First-principles data

triclinic Sr7GaRu8F48 (P1); HSE06 hybrid DFT; calculated band gap 0.0 eV
Ge2Sb2S5 (P-3m1); r²SCAN+rVV10; density 4.57 g/cm³; energy above competing phases 109 meV/atom; cohesive energy 3.45 eV/atom
B2 RhGa (Pm-3m), (110) surface plane; RPBE; adsorption energy of O by RPBE 1.03 eV; adsorption energy of CO by RPBE -1.38 eV; adsorption energy of O less that of CO by RPBE 2.406 eV
SrCu2Sb2 (C2/m); r2SCAN meta-GGA; volume 23 Å³/atom
orthorhombic BiSnSe2Br (Pnma), (001) surface plane; r²SCAN+rVV10; surface energy 0.1 J/m2
In2Si2O7 (C2/m); DD-r²SCANH with spin-orbit coupling; calculated band gap 6.4 eV
hexagonal Fe3Al2Ge (P63/mmc); r2SCAN meta-GGA; volume 13 Å³/atom
Zr3AsTe3 (P3m1); r²SCAN+rVV10; net magnetic moment 0.0 μB/atom
monoclinic BaYCl5 (C2/c), (111) surface plane; r2SCAN meta-GGA; surface energy 0.2 J/m2
monoclinic Zr2TiSnO8 (P2); r2SCAN meta-GGA; bulk modulus 188 GPa
orthorhombic PbTi2O6 (Pbcn), (311) surface plane, against: TiO2; r²SCAN+rVV10 (remark: about 0.6 eV less on a face of like energy); semilocal ionisation energy 7.81 eV; semilocal electron affinity 5.51 eV
orthorhombic Nd3NSe3 (Pnma); HSE06 hybrid DFT (remark: 4f levels left out); calculated band gap 1.7 eV
monoclinic PbBi8Si7O28 (Cm); r2SCAN meta-GGA; volume 14 Å³/atom
monoclinic Sc3Zr2N4 (C2/m); r2SCAN meta-GGA; shear modulus 126 GPa; Young's modulus 307 GPa
xilingolite (Pb3Bi2S6); a fit to the RPA's screening (on r²SCAN's bands); inverse range of the screening 1.20 Å⁻¹
Ba3Sc2O6 (I4/mmm); r2SCAN meta-GGA; surface energy of the lowest termination of (001) 0.375 J/m²
trigonal Fe2Al (P-3m1); r2SCAN meta-GGA; formation energy -0.2 eV/atom
monoclinic manganese tungstate (P2/c), element: O, face: (0 1 0), u: W 0; r²SCAN+U with 0 eV on W; energy of a vacancy of O in a face 5.32 eV
tetragonal SrNi2Ge2 (I4/mmm), (001) surface plane; RPA, on RPBE's structures; adsorption energy of H in the RPA -0.19 eV; adsorption energy of CO in the RPA -0.76 eV; adsorption energy of H less that of CO in the RPA 0.57 eV
KNb3S6 (P-6m2); r2SCAN meta-GGA; volume 20 Å³/atom
ZrNbNi6 (Pmm2); r2SCAN meta-GGA; net magnetic moment 0.0 μB/atom
Li3CuNb8O22 (P1); r²SCANh; net magnetic moment 0.0 μB/atom
monoclinic ordered Hf0.5Zr0.5S3 (Pm); HSE06 hybrid DFT; calculated least direct gap 2.02 eV
triclinic Sr7LuZr8(BO3)16 (P1); r²SCAN0 (remark: the magnetic order is undecided); net magnetic moment 0.0 μB/atom